Computed values

Formula  Space group  Case  Method  Calculated band gap [eV]
Ru4PdSi5  P4/mmm  -  DFT-HSE06  0.0
(010)-oriented double perovskite La2NiTiO6 surface  -  11.1 Å film  DFT-HSE06  4.0